Compound; Symmetry; System; Functional; Remark; Result
CaHfLa₂O₆; R3, No. 146; vanadium dopant on a hafnium site, 1 out of 4; WC; -; "M_tot per cell 1 Bohr magnetons; highest spin moment of any atom 0.891 Bohr magnetons"
AuHfHgLi₃; P3m1, No. 156; -; DFT (PBEsol); doubtful: the cell and its end members may not have kept one structure; mixing energy relative to HfAu₄Hg and HfLi₄Hg in the C2/m structure -240.9 meV/atom